Computed values

compound  symmetry  system  method  result
PdPtS2  P42/m, No. 84  -  HSE06  lattice thermal conductivity along the most conductive direction at 300 K from the Boltzmann transport equation with HSE06 32.22 W/(m K)
PbSn2GeTe4  R3m  -  HSE06  calculated direct band gap 0.69 eV
ReF4  I4/mmm, No. 139  -  optB86b-vdW  magnetization M 0.00 μB/atom
CuAu-type MgIn  -  -  r2SCAN+rVV10  theoretical density 5.16 g/cm3; energy relative to competing phases -11 meV/atom; cohesive energy 2.37 eV/atom; D(EF) 0.35 per eV per atom
YBeAl  P-6m2, No. 187  (11-22) surface plane  PBEsol  γ_surf 1.41 J/m^2
ScBr3  R-3c, No. 167  -  MPB, on r2SCAN with the gap of HSE06  minimum waveguide pitch (two guides, λ = 450 nm) 634 nm
Ca10Se3F16  Pmm2  -  r2SCAN  calculated band gap Eg 1.99 eV
CuAuO2  P21/c, No. 14  temperature: 600, bands: hse06, carriers: holes, doping: 19  strained cells' levels (r2SCAN, without spin-orbit coupling)  hole deformation potential Ξh 3.8 eV
MgIn8Pb2  I4/mmm  -  PBEsol  average volume per atom 25.9 Å3/atom
antifluorite K2O  -  -  r2SCAN  largest principal value of the r2SCAN BTE lattice thermal conductivity tensor at 300 K 3.89 W/(m K)
BaNb3O6  P-62m  -  r2SCAN  ωp,a 2.37 eV; plasma frequency for light polarized along b 2.37 eV; c-axis plasma frequency 0.09 eV
Ba2AlTaO6  Fm-3m, No. 225  -  r2SCAN  average volume per atom 12.7 Å3/atom
PoS2  R-3m, No. 166  -  r2SCAN+D4  average volume per atom 26.8 Å3/atom
SrMgZnTeO6  P-3, No. 147  -  r2SCAN  theoretical density 4.83 g/cm3; energy relative to competing phases 49 meV/atom; cohesive energy 4.54 eV/atom
KSrNi2H6  Fm-3m, No. 225  -  r2SCAN  E_f -0.31 eV/atom
Cu3In  Pm-3m  -  r2SCAN+rVV10  theoretical density 9.31 g/cm3; energy relative to competing phases 50 meV/atom; cohesive energy 3.75 eV/atom; D(EF) 0.27 per eV per atom
CsKIn2Sb8  C2  -  r2SCAN's bands fitted to HSE06's (with spin-orbit coupling)  input bandgap (HSE06+SOC) 1.46 eV
CsK2As  Fm-3m, No. 225  (100) surface plane  r2SCAN+rVV10  γ_surf 0.36 J/m^2
Li2Sr2Ca2Ge2Te4Se3  R-3m, No. 166  -  r2SCAN+rVV10  G 29 GPa; Young modulus 71 GPa
Gd9Ti6TaO28  P1, No. 1  -  derived from displacements and Berry phases for the dielectric response (r2SCAN)  average frequency of the IR-active modes 64 cm⁻¹
Ge3AsP3  Pnma  (110) surface  r2SCAN  γ_surf 0.53 J/m^2
LuYO2S  P3m1, No. 156  -  HSE06  calculated direct band gap 4.31 eV
ZnInAsTe  R3m, No. 160  -  r2SCAN+rVV10  theoretical density 5.64 g/cm3; energy relative to competing phases 10 meV/atom; cohesive energy 2.91 eV/atom
BeAlCrSe4  Imma  -  r2SCAN  magnetization M 0.00 μB/atom